Calculated properties

Cs1 Mn1 S3 Sb1 [Cmcm] was studied in r2SCAN+rVV10, where its hole effective mass along [001] equals 0.12 m_0, its a-axis hole mass m<sub>h</sub>,a equals 0.75 m_0 and its m<sub>h</sub>* (∥ b) equals 3.3 m_0.
Cs1 Lu1 Se3 Zn1 [Cmcm] was studied in r2SCAN+rVV10, where its a-axis hole mass m<sub>h</sub>,a equals 0.25 m_0, its hole effective mass along [001] equals 1.6 m_0 and its m<sub>h</sub>* (∥ b) equals 4.8 m_0.
Cr2 O8 Sr3 [P1] was studied in r2SCAN+U, where its hole mass 17° off the (010) normal equals 3.0 m_0, its hole effective mass at 2° from the a axis equals 5.9 m_0 and its hole effective mass at 4 degrees from the direction perpendicular to the ab plane equals 15 m_0.
Within r2SCAN+U, cobaltic fluoride [C222] is found to have a hole effective mass along [001] of 4.0 m_0.
Within DFT-r2SCAN, Dy2Ti2O5Se2 [I4/mmm] is found to have a hole effective mass m<sub>h</sub>* in the (001) plane of 0.47 m_0.
C<sub>12</sub>H<sub>14</sub>Br<sub>2</sub>I<sub>4</sub>N<sub>2</sub>Pb [P2<sub>1</sub>/c] was studied in r2SCAN+rVV10, where its hole effective mass along [001] equals 0.50 m_0 and its m<sub>h</sub>* (∥ b) equals 0.53 m_0.
Within r2SCAN+U, iron difluoride [Pbca] is found to have a hole effective mass along [001] of 30 m_0 and an a-axis hole mass m<sub>h</sub>,a of 46 m_0.
CsLi2OsBr8 [P-1] was studied in r2SCAN+rVV10, where its hole effective mass m<sub>h</sub>* at 18° from [010] equals 6.1 m_0, its hole effective mass at 19 degrees from the direction perpendicular to the ab plane equals 16 m_0 and its hole effective mass at 13° from the a axis equals 30 m_0.
Sr2PdO4 [Pbam] was studied in DFT-r2SCAN, where its m<sub>h</sub>* (∥ b) equals 1.5 m_0, its hole effective mass along [001] equals 2.3 m_0 and its a-axis hole mass m<sub>h</sub>,a equals 3.0 m_0.
Mg1 Na2 Pu1 S4 [P2/m] was studied in DFT-r2SCAN, where its hole effective mass at 10° from the a axis equals 1.7 m_0, its hole effective mass at 10 degrees from the direction perpendicular to the ab plane equals 7.4 m_0 and its m<sub>h</sub>* (∥ b) equals 17 m_0.
Within r2SCAN+rVV10, Cs3 F2 H1 [P-3m1] is found to have a hole effective mass m<sub>h</sub>* in the (001) plane of 11 m_0.
melilite-type Ca<sub>2</sub>ZnGe<sub>2</sub>O<sub>7</sub> was studied in DFT-r2SCAN, where its hole effective mass m<sub>h</sub>* in the (001) plane equals 2.6 m_0 and its hole effective mass along [001] equals 7.1 m_0.
Within DFT-r2SCAN, Be1 Na2 S2 [Ibam] is found to have a hole effective mass along [001] of 1.3 m_0, an a-axis hole mass m<sub>h</sub>,a of 3.1 m_0 and a m<sub>h</sub>* (∥ b) of 27 m_0.
Within r2SCAN+rVV10, F5 H1 Pb1 [C2/c] is found to have a m<sub>h</sub>* (∥ b) of 4.6 m_0, a hole effective mass at 16 degrees from the direction perpendicular to the bc plane of 7.5 m_0 and a hole effective mass m<sub>h</sub>* at 16° from [001] of 49 m_0.
Within r2SCAN+rVV10, Ag1 As1 Rb2 S4 [P-1] is found to have a hole effective mass m<sub>h</sub>* at 10° from [010] of 1.3 m_0, a hole effective mass at 22 degrees from the direction perpendicular to the bc plane of 2.8 m_0 and a hole effective mass at 3 degrees from the direction perpendicular to the ab plane of 11 m_0.
Within r2SCAN+rVV10, Ba3NdInS6 [R-3c] is found to have a hole effective mass m<sub>h</sub>* in the (001) plane of 1.9 m_0 and a hole effective mass along [001] of 3.2 m_0.
Within DFT-r2SCAN, gold(III) oxide chloride [R-3] is found to have a hole effective mass m<sub>h</sub>* in the (001) plane of 8.9 m_0 and a hole effective mass along [001] of 7.4 m_0.
C<sub>20</sub>H<sub>12</sub>ClO<sub>2</sub>PS [P-1] was studied in r2SCAN+rVV10, where its hole effective mass at 9° from [10−1] equals 12 m_0 and its hole effective mass at 5° from [1−11] equals 49 m_0.
Cl1 I1 Zn1 [Cmmm] was studied in r2SCAN+rVV10, where its a-axis hole mass m<sub>h</sub>,a equals 0.69 m_0, its hole effective mass along [001] equals 4.4 m_0 and its m<sub>h</sub>* (∥ b) equals 14 m_0.
Cl8 Co2 Rb1 Y1 [C2/m] was studied in r2SCAN+U+rVV10, where its hole effective mass at 13 degrees from the direction perpendicular to the bc plane equals 9.8 m_0, its m<sub>h</sub>* (∥ b) equals 15 m_0 and its hole effective mass m<sub>h</sub>* at 13° from [001] equals 32 m_0.
Within r2SCAN+rVV10, Pu1 Se4 Tl1 [P4/nbm] is found to have a hole effective mass m<sub>h</sub>* in the (001) plane of 1.6 m_0 and a hole effective mass along [001] of 8.5 m_0.
Within r2SCAN+rVV10, BaSe2 [I4/mmm] is found to have a hole effective mass m<sub>h</sub>* in the (001) plane of 0.96 m_0 and a hole effective mass along [001] of 0.83 m_0.
Within r2SCAN+rVV10, C<sub>12</sub>H<sub>11</sub>N<sub>3</sub>OS [P-1] is found to have a hole effective mass at 28° from the a axis of 3.7 m_0, a hole effective mass at 9° from [01−1] of 6.7 m_0 and a hole effective mass at 10° from [1−1−1] of 12 m_0.
Cs1 Rh3 S5 [C2/m] was studied in DFT-r2SCAN, where its hole effective mass at 11 degrees from the direction perpendicular to the ab plane equals 1.4 m_0, its hole effective mass at 11° from the a axis equals 2.9 m_0 and its m<sub>h</sub>* (∥ b) equals 2.9 m_0.
C9H9N3O5 [P-1] was studied in r2SCAN+rVV10, where its hole effective mass m<sub>h</sub>* at 11° from [010] equals 18 m_0.
Within r2SCAN+rVV10, F8 O1 Re2 [C2/m] is found to have a hole effective mass along [001] of 0.86 m_0.
Within r2SCAN+rVV10, Cs1 Li2 Nb1 S4 [I-42m] is found to have a hole effective mass m<sub>h</sub>* in the (001) plane of 1.3 m_0 and a hole effective mass along [001] of 2.8 m_0.
Within DFT-r2SCAN, niobium(V) oxynitride [C2/m] is found to have a m<sub>h</sub>* (∥ b) of 0.56 m_0 and a hole effective mass along [001] of 1.3 m_0.
C6H13Cl3CoN2 [P21] was studied in r2SCAN+rVV10, where its hole effective mass at 8° from [10−1] equals 25 m_0 and its m<sub>h</sub>* (∥ b) equals 37 m_0.
aluminum orthoniobate [C2/m] was studied in DFT-r2SCAN, where its m<sub>h</sub>* (∥ b) equals 5.6 m_0 and its a-axis hole mass m<sub>h</sub>,a equals 7.0 m_0.
Cd2 F8 Ga1 Na1 [Cmmm] was studied in DFT-r2SCAN, where its hole effective mass along [001] equals 1.8 m_0.
Within DFT-r2SCAN, Cu5 F14 Sr2 [C2/c] is found to have a m<sub>h</sub>* (∥ b) of 31 m_0.